Simulation summary

| Formula | Symmetry | Case | Method | E_f [eV per atom] |
|---|---|---|---|---|
| Ga3Nb | I4/mmm | no spin | r2SCAN | -0.35 |
| beta-Cu3Ti | - | - | r2SCAN | -0.10 |
| ZnMg2P2 | P3m1 | - | r2SCAN | -0.64 |
| Zn5Al2S8 | I-4m2 | - | r2SCAN | -1.06 |